Simulation summary

At the r2SCAN level, the Hf-Ta-Al compound HfTaAl₂ (P4/mmm) shows an E_form of -0.32 eV per atom. According to r2SCAN+SOC, Sn₂Hf₂SeS (P4mm) has an E_form of -0.80 eV per atom. According to RPA@r2SCAN, the Rh-Cd-In compound Rh₂CdIn (P4/mmm) has an E_form of -0.38 eV per atom. At the HSE06 level, Mg3GaO (Pm-3m) shows an E_form of -0.99 eV per atom.